## orthorhombic InGa₅P₃As₃ [Pmm2], neutral Oᵢ, 24-atom supercell, referenced to the pure elements
HSE results
remark: doubtful: it includes the strain energy of another functional's geometry
E_form: -1.27 eV